Calculated properties

We ran r2SCAN+rVV10 on SnTl4 (space group R-3m, No. 166) and found that its density is 10.89 g/cm³, its energy above competing phases is 38 meV/atom, its cohesive energy is 2.54 eV/atom and its states at Fermi level is 0.40 per eV per atom. When Mn3NiP2 (space group Pmc2_1, No. 26) is calculated with r2SCAN meta-GGA, the density is 6.24 g/cm³, the energy above competing phases is -11 meV/atom, the cohesive energy is 4.13 eV/atom and the states at Fermi level is 0.16 per eV per atom. When Pb4Pd3Y4 (space group R3, No. 146) is calculated with r2SCAN meta-GGA, the density is 8.57 g/cm³, the energy above competing phases is 261 meV/atom, the cohesive energy is 4.17 eV/atom and the states at Fermi level is 0.44 per eV per atom. We ran r2SCAN meta-GGA on simmonsite AlF6LiNa2 and found that its density is 3.11 g/cm³, its energy above competing phases is 0 meV/atom and its cohesive energy is 4.70 eV/atom. When elpasolite F6GaKRb2 is calculated with r2SCAN meta-GGA, the density is 3.85 g/cm³, the energy above competing phases is -16 meV/atom and the cohesive energy is 4.11 eV/atom. When BaMgO6Sn2 (space group P4/mmm, No. 123) is calculated with r2SCAN meta-GGA, the density is 6.17 g/cm³, the energy above competing phases is 333 meV/atom and the cohesive energy is 4.76 eV/atom. When FeNi2O6Sb (space group R3, No. 146) is calculated with r2SCAN+U, the density is 6.20 g/cm³ and the energy above competing phases is 21 meV/atom. When In2OTi6 (space group C2/m, No. 12) is calculated with r2SCAN meta-GGA, the density is 6.03 g/cm³, the energy above competing phases is -27 meV/atom, the cohesive energy is 4.81 eV/atom and the states at Fermi level is 0.47 per eV per atom. When N6TaTm5 (space group C2/m, No. 12) is calculated with r2SCAN meta-GGA, the density is 11.94 g/cm³, the energy above competing phases is 19 meV/atom and the states at Fermi level is 0.19 per eV per atom. When AsPZn (space group I2_12_12_1, No. 24) is calculated with r2SCAN meta-GGA, the density is 4.75 g/cm³, the energy above competing phases is 111 meV/atom and the cohesive energy is 2.74 eV/atom. When O3-NaO2Sc is calculated with r2SCAN meta-GGA, the density is 3.56 g/cm³, the energy above competing phases is -195 meV/atom and the cohesive energy is 5.81 eV/atom. When Ni6Y3Zn5 (space group Immm, No. 71) is calculated with r2SCAN meta-GGA, the density is 7.24 g/cm³, the energy above competing phases is 29 meV/atom, the cohesive energy is 3.79 eV/atom and the states at Fermi level is 0.62 per eV per atom.